gallium niobate (space group #65) was studied in r2SCAN meta-GGA, where its hole mass (harmonic mean over directions) equals 1.746 m_e, its shear modulus (Hill average) equals 105.8 GPa, its Young's modulus (Hill average) equals 272.2 GPa, its Poisson's ratio (Hill average) equals 0.287 and its longitudinal speed of sound in a polycrystal equals 7.833 km/s.
Ga4TeSe3 (space group #8) (uniaxial strain ε = +2.4% along [010]) was studied in vdW-DF-C09 (remark: doubtful: the differences between the cells may be largely numerical noise or rounding), where its hole mass (harmonic mean over directions) equals 0.222 m_e.